| Crystal | Space group | Theory | Remark | Energy of mixing from La2Zr2O7 and La2Hf2O7 in the C2/m structure [meV/atom] |
|---|---|---|---|---|
| La2HfZrO7 | Cm, monoclinic | LDA | doubtful: it includes the strain energy of another functional's geometry | -0.057 |